We ran PBEsol on the TbTi2Ga4 (101) surface [I4/mmm] (4.2-Å-thick slab) and found that its mean distance to the nearest neighbour is 2.600 Å, its distance between the film's outermost nuclei is 2.363 Å and its shortest distance between two atoms is 2.516 Å.
When the IrIn (010) surface [C2/m] (6.7-Å-thick slab) is calculated with r2SCAN, the mean distance to the nearest neighbour is 2.685 Å, the distance between the film's outermost nuclei is 4.874 Å and the shortest distance between two atoms is 2.623 Å.
When the BaSiSe3 (001) surface [C2/m] (16.0-Å-thick slab) is calculated with HSE06, the mean distance to the nearest neighbour is 2.456 Å, the distance between the film's outermost nuclei is 13.59 Å and the shortest distance between two atoms is 2.204 Å.
When the beta′-TiNi2Al (110) surface (4.1-Å-thick slab) is calculated with r2SCAN, the mean distance to the nearest neighbour is 2.393 Å, the distance between the film's outermost nuclei is 2.131 Å and the shortest distance between two atoms is 2.375 Å.
When the LaPtAs (110) surface [I41md] (4.5-Å-thick slab) is calculated with r2SCAN, the mean distance to the nearest neighbour is 2.597 Å, the distance between the film's outermost nuclei is 3.278 Å and the shortest distance between two atoms is 2.428 Å.
When the LiNbOsSn (110) surface [F-43m] (8.9-Å-thick slab) is calculated with r2SCAN, the mean distance to the nearest neighbour is 2.637 Å, the distance between the film's outermost nuclei is 8.457 Å and the shortest distance between two atoms is 2.575 Å.
We ran HSE06 on the Cd3Zn3S4Se2 (100) surface [C2] (12.1-Å-thick slab) and found that its mean distance to the nearest neighbour is 2.393 Å, its distance between the film's outermost nuclei is 10.80 Å and its shortest distance between two atoms is 2.272 Å.
When the YNiGa (010) surface [Pnma] (4.2-Å-thick slab) is calculated with r2SCAN, the mean distance to the nearest neighbour is 2.455 Å, the distance between the film's outermost nuclei is 2.360 Å and the shortest distance between two atoms is 2.325 Å.
We ran PBEsol on the LiCl2 (100) surface [P-1] (17.5-Å-thick slab) and found that its mean distance to the nearest neighbour is 2.255 Å, its distance between the film's outermost nuclei is 15.45 Å and its shortest distance between two atoms is 2.053 Å.
When the (010) surface of ZnGePAs [Cc] (15.7 Å film) is calculated with HSE06, the mean distance to the nearest neighbour is 2.353 Å, the distance between the film's outermost nuclei is 14.51 Å and the shortest distance between two atoms is 2.212 Å.
When a thin (110)-oriented layer of PtCuAl (approximately 8 Å thick, with Co on the outermost Cu sites) is calculated with PBEsol, the mean distance to the nearest neighbour is 2.429 Å, the height between the outermost atoms is 6.145 Å and the distance from a replaced site to the nearest atom of the rest of the film is 2.375 Å.
We ran r2SCAN on the Y3Au5 (10-10) surface [P-62m] (6.3-Å-thick slab) and found that its mean distance to the nearest neighbour is 2.880 Å, its distance between the film's outermost nuclei is 4.565 Å and its shortest distance between two atoms is 2.826 Å.
When the Ti4In3 (10-11) surface [P63/m] (7.8-Å-thick slab) is calculated with r2SCAN, the mean distance to the nearest neighbour is 2.742 Å, the distance between the film's outermost nuclei is 6.846 Å and the shortest distance between two atoms is 2.477 Å.
We ran HSE06 on the FeTi2O5 (001) surface [Cmcm] (15.0-Å-thick slab) and found that its mean distance to the nearest neighbour is 1.851 Å, its distance between the film's outermost nuclei is 14.13 Å and its shortest distance between two atoms is 1.677 Å.
We ran PBEsol on the (11-20) surface of MnFe2Ni [P-6m2] (3.7 Å film) and found that its mean distance to the nearest neighbour is 2.370 Å, its distance between the film's outermost nuclei is 2.805 Å and its shortest distance between two atoms is 2.334 Å.
When the Fe5Co4Ni (110) surface [P4/m] (8.8-Å-thick slab) is calculated with r2SCAN, the mean distance to the nearest neighbour is 2.399 Å, the distance between the film's outermost nuclei is 7.885 Å and the shortest distance between two atoms is 2.343 Å.